glassy InGaZnO4, Ga atom (bonded to 5 O; to 6 O without the defect; 2.54 Å from the defect) at an O vacancy (charge +2; the missing O was bonded to 1 In, 2 Ga and 1 Zn; nearest metals Ga at 2.3 Å, In at 2.4 Å, Ga at 2.5 Å, Ga at 2.8 Å and Zn at 2.9 Å) by r2SCAN meta-GGA (remark: such values missed their lab check; a learned potential made the glass) => ⁷¹Ga C_Q 13.0 MHz, EFG asymmetry parameter η 0.84